Simulation summary

LaPt2PdSi2 [C2/m] by r²SCAN → mean density of states in a window of roughly ±0.4 eV centred on EF 0.448 states/eV per atom
Ba4Sr3Ca2 [C2/m], (100) surface, 9.0 Å film by r²SCAN → γ_surf 0.42 J m⁻²
Ga4GeSb2Te (100) surface [I-42m], t_film = 15.1 Å by LDA → ionization potential (IP) 4.38 eV
NbFeGe [Pnma], (010) surface, 5.7 Å film by HSE12s (remark: doubtful: it includes the strain energy of another functional's geometry) → γ_surf 2.81 J m⁻²
CaMg5Sc4 [P4/mmm], point defect La_Sc (next to 8 Mg and 6 Sc), 1 of 16 replaced by rev-vdW-DF2 → mean density of states in a window of roughly ±0.4 eV centred on EF 1.025 states/eV per atom
ZrNbSe4 [P2/m], sheet, 2 layers by r²SCAN+D3(BJ) → work function 5.19 eV
Cu4Zn3Al2 [P-3m1] by SOGGA → calculated band gap Eg 0.00 eV
Zr2AuAg [P4/mmm] by EAM (force field) → average volume per atom 20.8 Å^3/atom
ordered ZnS0.25Te0.75 [Amm2], neutral point defect V_S, 32-atom simulation cell, with respect to the elemental phases by r²SCAN → formation energy 3.88 eV
Cs3ReO4 [Imm2] by DD-r²SCANH → calculated largest spacing between adjacent energy levels near the Fermi level 4.416 eV, calculated electronic gap between occupied and empty levels 4.416 eV
PtSe2 [R-3m], atomically thin sheet, 2-layer slab by r²SCAN+D3(BJ) → CBM depth below vacuum 4.54 eV
Pd2Si (311) surface [Fm-3m], t_film = 11.9 Å by r²SCAN → calculated band gap Eg 0.00 eV; vs lab value: bulk Pd2Si (P-62m): band gap 0 eV (a metal, no gap)